rev-vdW-DF2 predicts that Co diffusion along the coincidence interface of Cu(111) with two sheets of 2H-MoS2 (19:12 surface unit cells, twist angle 6.6°, in-plane strain in MoS2 of -0.2% and -0.2%) (remark: the same calculation in r2SCAN missed its lab check; an idealized interface) has a migration energy of the Co–vacancy pair on Cu sites along [-101] of 1.35 eV, a migration energy of the Co–vacancy pair on Cu sites along [1-21] of 1.35 eV, an activation energy for migration of the Co interstitial or interstitialcy along [-101] of 1.44 eV and an activation energy for migration of the Co interstitial or interstitialcy along [1-21] of 1.44 eV.